Calculated properties

uncoated rutile-phase SnO2(110), ordered monolayer of the carboxylic acid C13H26O2 (R-COOH → RCOO* + H*, R = dodecyl, H* on a surface anion), 3.11 molecules per nm², 2 per cell by optB88-vdW on rev-vdW-DF2 geometries (remark: this kind of calculation missed its lab check; sensitive to the slab's thickness; such changes were mostly too negative) -> work function shift ΔΦ on coating (vacuum-level step, excluding band bending) -1.74 eV